Computed values

Crystal; Space group; Case; Functional; Remark; Result
Aurivillius-phase SrBi₂Ta₂O₉; No. 36; Si incorporated on the Bi sublattice; HSE; not checked against measurements; "highest stable charge 1 e; lowest stable charge 0.00 e"
clean m-ZrO₂ (001) surface; -; etch step HF(g) → F (on 1 Zr) + H (on 1 O), with the surface's Zr-O formed, and Zr-O parted (HF splitting its H-F bond, starting over Zr and O), computational cell spanning 1.07 nm² in the surface plane; r2SCAN+rVV10; the surface is metastable, as it has a lower form; "highest occupied level of the slab (before the step, relative to vacuum) -7.34 eV; lowest unoccupied level of the slab (before the step, relative to vacuum) -3.37 eV; change in the cell's outward dipole (with the products adsorbed, from the surface before the step) -0.16 e Å"
Re_i in amorphous Ni₅₀Ta₅₀; -; geometry-optimized from the largest cavities, site average; RPBE on r2SCAN geometries; "the same calculation in r2SCAN missed its lab check; a learned potential made the glass; single hops understate the barrier to diffusion"; barrier of the easiest single hop 1.28 eV
c-BN; -; complex of Mg incorporated on the B sublattice and Mg incorporated on the B sublattice, charge 0, spin 1, about C2v symmetry, nucleus: N with 3 B at 1.51 to 1.53 Å and 1 Mg at 1.84 Å, 2.75 Å from the atom with the most spin, mean of 2 alike; HSE; probably depends on the cell's size; net p spin on the atom (in its PAW sphere) 0.099 electrons
the reaction HCOOH* → HCOO* + H* on Mo(321) precovered with 2.4 (Cp) per nm²; -; 1.67 nm² cell; r2SCAN+rVV10//rev-vdW-DF2; "not checked against measurements; the layer has a lower arrangement that the search missed"; reaction energy (each species adsorbed separately) -1.43 eV
β-Si₃N₄(0001) facet functionalized with F at 6.0/nm² and NH at 6.0/nm²; -; reaction Si* + F* + C2H6(g) → Si(C2H5)* + HF(g) at a top Si atom (originally bonded to 3 N and 1 F), simulation cell with a 1.50 nm² cross-section parallel to the surface; ωB97M-V//r2SCAN+rVV10; not checked against measurements; reaction energy of the ligand's uptake 1.65 eV
solid Al(C4H11N)(StBu)3 (C4H11N has SMILES CCN(C)C); -; molecular crystal, orthorhombic, Pbca, Z = 8; PBE0-D4//rev-vdW-DF2; the same calculation in rev-vdW-DF2 missed its lab check on differences between like compounds; "static sublimation energy (no vibrations) 117.2 kJ/mol; sublimation enthalpy at 298 K (estimated as the static energy minus 2RT) 112.2 kJ/mol; D4 dispersion part of the static sublimation energy 133.4 kJ/mol"
a-InZnO (In:Zn = 1:2); -; O atom (bonded to 1 In and 3 Zn at 1.96 to 2.06 Å), pristine structure from quench run 4; r²SCAN; "such values missed their lab check; a learned potential made the glass; the sign means little, as η is near 1"; "quadrupole coupling C_Q of ¹⁷O -2.20 MHz; field-gradient asymmetry η 0.93"
cyclo[C(CH3)(SiCl3)CHCHCHCH] adsorbed on Sc/Si-terminated ScSi(010) (axes c < a < b); -; -; detailed balance with unit sticking on rev-vdW-DF2; "this method missed its lab check on binding energies; some starts fell apart, so it may be short-lived"; "log10 of the desorption rate constant in s⁻¹ (200 °C) 2.8; log10 of the desorption rate constant in s⁻¹ (300 °C) 5.6; log10 of the desorption rate constant in s⁻¹ (400 °C) 7.4"
HfS2 (P-3m1) with N on 1.04% of the S sites (3.1×10²⁰ cm⁻³); -; bulk layered crystal, periodic array of neutral dopants, at the undoped r2SCAN+rVV10 lattice; r2SCAN on r2SCAN+rVV10 geometries; the same calculation in HSE06 missed its lab check; change from spin-orbit coupling in the optical effective mass (undoped host with as many holes in rigid bands) 3 %
free-standing ZrO₂ slab (parent phase: monoclinic P21/c, orientation: (1̄11), cation layers: 6); -; unpassivated slab, 1 substitutional Nb at Zr and 1 substitutional N at O per 44 Å² in-plane cell, dopants in the second cation plane from the surface; r2SCAN on r2SCAN+rVV10 geometries; the same calculation in r2SCAN+rVV10 missed its lab check; segregation energy from the film's middle (negative if favorable) -0.149 eV per Nb
added chlorine atom in amorphous W₄N; -; one cell, highest saddle on the easiest endless route, nearby W at 2.25, 2.28, 2.40, 2.47 Å, excluding ZPE; PBEsol on rescaled r2SCAN geometries; "not checked against measurements; a most stable site has a host atom moved to another place, and a lower one may have been missed; for H in metallic glasses such barriers are mostly above the measured ones; a learned potential made the glass"; activation energy of diffusion 3.41 eV
gas-phase proton-transfer reaction B(CH₃)₃ + CH₃CH₂OH → B(CH₃)₂(OCH₂CH₃) + CH₄; -; -; transition-state theory with Eckart tunneling on ωB97M-V//ωB97X-D3(BJ); this method missed its lab check on rates; "log10 of the reaction probability per collision (100 °C, high-pressure limit) -16.7; log10 of the reaction probability per collision (200 °C, high-pressure limit) -14.5; log10 of the reaction probability per collision (300 °C, high-pressure limit) -13.0; log10 of the reaction probability per collision (400 °C, high-pressure limit) -11.9"
tetragonal ZrSiO₄; No. 141; complex of Al incorporated on the Si sublattice and Y incorporated on the Zr sublattice, charge -1, spin 1/2, about Cs symmetry, nucleus: O with 1 Al at 1.80 Å, 1 Zr at 2.28 Å and 1 Y at 2.30 Å, with the most spin; r2SCAN on HSE06 geometries; in a test radical the isotropic part was over 25% off the all-electron value; "isotropic ¹⁷O hyperfine coupling a -85.2 MHz; axial ¹⁷O hyperfine coupling b (A∥ = a + 2b) -112 MHz"
Ge at the coincidence-site-lattice interface Ru(0001)/β-Si₃N₄(0001); -; solute on the most compressed Ru site, one per 1.58 nm², 25:3 cell match, 30° rotation, Si₃N₄ strain 2.6% and 2.6%; r²SCAN; "not checked against measurements; an idealized interface, with no sites tried inside the Si3N4"; segregation energy from a substitutional site in bulk Ru (negative if bound) 0.10 eV
reaction CH3C(CH2)C(CH3)CH3* → dmbd* + H* on Al/Ru-terminated RuAl(110); -; dmbd: 2,3-dimethylbutadiene; harmonic transition-state theory on r2SCAN+rVV10//rev-vdW-DF2; "the same calculation in rev-vdW-DF2 missed its lab check on barriers; the slab's lower magnetic state isn't used"; "log10 of the forward rate constant in s⁻¹ (200 °C) 11.5; log10 of the forward rate constant in s⁻¹ (300 °C) 11.7; log10 of the forward rate constant in s⁻¹ (400 °C) 11.8; log10 of the backward rate constant in s⁻¹ (300 °C, per site at unit coverages) 7.0"
Ga_i in amorphous LaAlO₃; -; charge state +3, averaged over cells; HSE06 on r2SCAN geometries; "not checked against measurements; a learned potential made the glass; a lower path may be missing; the glass settles at the lowest site, which raises the barrier"; barrier to migrate 10 Å from its lowest site 3.48 eV
α-cristobalite SiO₂(101) with a single-silanol density of 4.9 nm⁻²; -; "band of the Si-O stretch of O bonded to Mo and Si (mixed with the Mo-O stretch of O bonded to Mo and Si; one mode per cell) at the reacting site after the step O-MoOCl3* + H2S → O-MoOCl2(SH)* + HCl (earlier: MoOCl4 binds at O-H and loses Cl as HCl), cell covering 1.6 square nanometres"; GGA-PBEsol; the product may have lower forms; mean length of the stretching bonds 1.664 Å
complex formation step Au(C₃H₄N₂)(OH) + C₃H₃N₂⁻ ⇄ Au(C₃H₃N₂)₂⁻ + H₂O in aqueous medium; -; ligand, in any protonation state: pyrazole; ωB97M-V/SMD//B3LYP-D4 with 12 explicit outer waters; "this method missed its lab check; the method's mean absolute error on like measurements is 2.5 log units"; "log10 of the binding constant at 25 °C 11.8; standard Gibbs energy of reaction at 25 °C -67.2 kJ/mol"
polar orthorhombic ZrO₂ (space group Pca2_1) with 3.12% of the cations replaced by La and 1.56% of the anions replaced by Cl; -; stress-free, one SQS (Zr₃₁LaO₆₃Cl), homogeneous switching, polar layers become spacers and spacers become polar; r²SCAN; not checked against measurements; "energy of the reversed state relative to the start, with the dopants left in place 28.0 meV per formula unit; spontaneous polarization (half the charge switched along c) 46.1 μC/cm²"
monoclinic HfO2(001) between TaN(001) electrodes; -; "O atom (bonded to 2 Hf at 2.00 to 2.20 Å and 1 Ta at 2.02 Å; 3.7 Å from the defect's centre; 1.8 Å into the monoclinic HfO2(001) from the electrode's outer plane) at Al on Hf's site (3.2 Å into the monoclinic HfO2(001) from the electrode's outer plane) in a stack"; r²SCAN; "one small model of the interface; the stack has a lower, rebuilt form; includes a wider rearrangement of the stack; atoms move off their sites"; "Bader charge of O (ground state) -1.32 e; gain of electrons on the atom with a core hole (in the bands within about 1 eV of the Fermi level) 0.00"
gas-phase dissociative ionization e⁻ + NbCl5(NCMe) → NbCl4(NCMe) + Cl⁺ + 2 e⁻; -; NCMe: acetonitrile; r2SCAN-D4//ωB97X-D3(BJ); not checked against measurements; thermochemical threshold energy at 0 K 16.10 eV
gaseous TaCl4(OiPr); -; name: tetrachloro(isopropoxo)tantalum; G0W0@ωB97X-D3(BJ)//ωB97X-D3(BJ); not checked against measurements; "binding energy of occupied level 1 (counted from the highest, with levels of like energy grouped) 10.8 eV; binding energy of occupied level 2 (counted from the highest, with levels of like energy grouped) 11.3 eV; binding energy of occupied level 3 (counted from the highest, with levels of like energy grouped) 11.5 eV; binding energy of occupied level 4 (counted from the highest, with levels of like energy grouped) 11.8 eV; binding energy of occupied level 5 (counted from the highest, with levels of like energy grouped) 12.5 eV; binding energy of occupied level 6 (counted from the highest, with levels of like energy grouped) 12.9 eV"
monoclinic HfO₂; -; complex of C incorporated on the O sublattice and La incorporated on the Hf sublattice, on O bonded to 3 Hf at 2.08 Å on average, magnetization 2 μB per cell at charge +1 and 1 μB per cell at charge 0, not the lowest-energy form at charge 0; r²SCAN; "it has rearranged away from the named sites; one charge is never the lowest (negative U); the host also self-traps holes; such values missed their lab check"; emission width at 0 K (hole capture at charge 0) 0.51 eV
tetragonal MoSi₂; No. 139; H interstitial migration; r²SCAN; not checked against measurements; "migration barrier for diffusion within the (001) plane (without zero-point energy) 0.36 eV; migration barrier for diffusion within the (001) plane (with zero-point energy) 0.36 eV"
reaction Ni(Me-amd)* → Ni* + Me-amd* on Si-terminated NiSi2(111) precovered with 5.2 Cl per nm²; -; 1.15 nm² cell, Me-amd: N,N'-dimethylacetamidinate; rev-vdW-DF2; this method missed its lab check on clean surfaces' barriers; "activation barrier from the adsorbed reactant 1.54 eV; reverse activation barrier from the separately adsorbed products 1.63 eV"
single silicon atom on a pristine suspended graphene membrane; -; -; transition-state theory on HSE06-D3(BJ) on r2SCAN+rVV10 geometries; "not checked against measurements; bonds of the sheet break open; the atom probably desorbs more easily than it passes; assumes that the spin changes freely; rough, by a factor of ten or more; no tunnelling"; "log10 of the rate of crossing the barrier through the sheet in s⁻¹ (from where it lands, 25 °C) -106.9; log10 of the rate of crossing the barrier through the sheet in s⁻¹ (from where it lands, 400 °C) -40.9"
V_O–H complex near the a-ZrO₂/a-Al₂O₃ interface; -; 1.8 Å into the a-ZrO₂ from interface 1; HSE; "one site in one model; a lower structure may be missing; the passivant doesn't stay bonded at the defect; its depth differs with its charge; not checked against measurements"; passivation reaction energy (negative if exothermic) exchanging atoms with H2 molecules (Fermi level at mid-gap of amorphous ZrO2) 0.09 eV
Si₃N₄ on the polar planes of Al₀.₂₅Ga₀.₇₅N; -; "N dangling bond (backed by two Si and one Al) with Se in place of the N (charge 0; 1.4 Å into the amorphous Si3N4 from the interface at the metal face (0001) of Al0.25Ga0.75N; nearest its centre are Se at 0.0 Å, Si at 2.3 Å and Si at 2.3 Å) in a stack"; PBEsol on HSE06 geometries; "atoms' shifts narrowly missed their lab check; one small model of the interface"; "initial-state N 1s binding-energy shift caused by the defect (one atom 3.2 Å from the defect's centre) 0.05 eV; initial-state N 1s binding-energy shift caused by the defect (one atom 3.3 Å from the defect's centre, the lower in value of 2 sorts there) 0.06 eV; initial-state N 1s binding-energy shift caused by the defect (one atom 3.3 Å from the defect's centre, the higher in value of 2 sorts there) 0.12 eV; initial-state Si 2p binding-energy shift caused by the defect (one atom 3.3 Å from the defect's centre) 0.16 eV; initial-state N 1s binding-energy shift caused by the defect (one atom 3.4 Å from the defect's centre, the lower in value of 2 sorts there) -0.12 eV; initial-state N 1s binding-energy shift caused by the defect (one atom 3.4 Å from the defect's centre, the higher in value of 2 sorts there) 0.04 eV"
amorphous mixed oxide of indium, gallium and zinc in the atomic proportions 5:1:6; -; Ga atom (bonded to 5 O at 1.84 to 2.08 Å), pristine structure from quench run 5; HSE06 on r2SCAN geometries; "such values missed their lab check; a learned potential made the glass"; quadrupole coupling C_Q of ⁷¹Ga 12.9 MHz
vapor-phase ligand metathesis of NbH₃F₂ with SiH₄ giving NbH₄F and SiH₃F; -; -; ωB97M-V//ωB97X-D3(BJ); not checked against measurements; "reaction enthalpy at 298 K 105.1 kJ/mol; Gibbs energy of reaction at 100 °C and 1 bar 95.9 kJ/mol; Gibbs energy of reaction at 200 °C and 1 bar 93.5 kJ/mol; Gibbs energy of reaction at 300 °C and 1 bar 90.9 kJ/mol; Gibbs energy of reaction at 400 °C and 1 bar 88.4 kJ/mol"
niobium (110) surface, bare before adsorption, with 6.5 × 10¹⁴ F atoms/cm² adsorbed; -; simulation cell with a 0.92 nm² cross-section parallel to the surface; r2SCAN+rVV10; from a provisional projection; "mean F-Nb ICOHP (added F bonded to 3 Nb) -2.13 eV; mean F-Nb bond order ICOBI (added F bonded to 3 Nb) 0.22"